Computed values

ZnSbAs2 (space group Cm, monoclinic) by DFT-r2SCAN (remark: doubtful) → mean Fermi speed 7.484 10⁵ m/s
PtCuSb2 (space group P-3m1), on the lattice of NiCuSb2 by DFT (LDA) (remark: doubtful) → mean Fermi speed 8.167 10⁵ m/s
LiMg (space group P-6m2, hexagonal) by OFR2 (remark: doubtful) → mean Fermi speed 8.286 10⁵ m/s
ordered AuMg0.5Zn0.5 (space group P4/mmm, tetragonal) by SOGGA (remark: doubtful) → mean Fermi speed 12.96 10⁵ m/s
ZrSe (space group P4/nmm, tetragonal) by DFT-PBEsol (remark: doubtful) → mean Fermi speed 3.142 10⁵ m/s
PtPd2Cd (space group P4/mmm, tetragonal) by DFT (LDA) (remark: doubtful) → mean Fermi speed 3.763 10⁵ m/s
MgZr2Ga (space group P4/mmm, tetragonal) by WC (remark: doubtful) → mean Fermi speed 3.328 10⁵ m/s
AgCuSn (space group I4mm, tetragonal) by HSEsol (remark: doubtful) → mean Fermi speed 12.27 10⁵ m/s
L1₂-ordered Pt3Ag by HSEsol → mean Fermi speed 5.689 10⁵ m/s
Ag2In (space group R3m, rhombohedral) by LDA (VWN) (remark: doubtful) → mean Fermi speed 10.03 10⁵ m/s
MnCo2Al (space group Fm-3m) by DFT-r2SCAN → mean Fermi speed 1.817 10⁵ m/s, spin polarization near the Fermi level 29.97 %, max. atomic spin moment m_s 2.918 Bohr magnetons
Ba2SrNa (space group F-43m) by DFT-HSE06 (remark: doubtful) → mean Fermi speed 3.246 10⁵ m/s